Simulation summary

TPSS run on B4 MgO, in the ZnO lattice finished: calculated smallest direct gap = 3.582 eV; vs measured: unstrained MgO (Fm-3m): band gap = 7.83 eV